First-principles data

Formula, Case, Theory, Remark, Result
substitutional bismuth on an zirconium site in a-Zr41Si11N48, average over sites, DFT (r2SCAN), a learned potential made the glass, Q_B(Bi) 0.80 e; atomic volume of Bi from Bader analysis 23.8 Å^3; Bi magmom 0 μB; first-neighbour distance of the Bi atom 2.37 Å
added Bi atom in a-W64B20N16, "inserted into the largest voids, then relaxed, average over sites", DFT (r2SCAN), a learned potential made the glass, Bi Bader charge in the transition state for the lowest-barrier migration hop 0.06 e; Bader volume of Bi at the saddle point of the lowest-barrier hop 21.7 Å^3; local magnetic moment of Bi at the transition state of the lowest-barrier jump 0 μB; distance between Bi and the closest neighboring atom at the saddle point of the lowest-barrier jump 2.48 Å